Formula  System  Method  Outward normal displacement Δz of OH at 62.1 fs [angstrom]
hydroxylated monoclinic ZrO2(001), with 7.5 bridging OH per nm²  recoil ejection of OH from the surface, kick along the outward normal to the group OH as a whole, which has 2 O-Zr bonds to the surface and whose O lies 0.48 Å below the highest atom, 1.07 nm² cell at 0 K, one trajectory after a recoil of 7.275 eV  r2SCAN molecular dynamics  3.52